Q: What does HSE06 give for arsenic vacancy near the interface of (110)-oriented In0.5Ga0.5As with Al2O3 (5.0 Å from interface 1 toward the In0.5Ga0.5As bulk, top (110) In0.5Ga0.5As/Al2O3 boundary, bonds to 2 Ga + 2 In) (remark: one site in one model; one charge is only metastable; includes a wider rearrangement of the stack; not converged with the cell's size; this method missed its lab check; includes rebonding)?
A: The vertical level above valence band of In0.5Ga0.5As (charge -2 to -3) is 1.16 eV, the relaxation energy after the vertical transition (charge -2 to -3) is 0.28 eV and the mass-weighted displacement ΔQ between the charge states (-2/-3) is 7.0 amu^½ Å.